First-principles data

Crystal; Space group; Theory; Film's extinction coefficient k at 248 nm; Film's refractive index n at 248 nm
simple cubic phosphorus; -; r²SCAN+rVV10, with independent particles; 2.81; 0.77
AuTl2Bi; Cmcm; r²SCAN+rVV10, with independent particles; 2.34; 1.06
ZnNi2O4; I41/amd; r²SCAN, with independent particles; 1.51; 2.02
Ba4O3; R-3m; r²SCAN+rVV10, with independent particles; 0.75; 1.95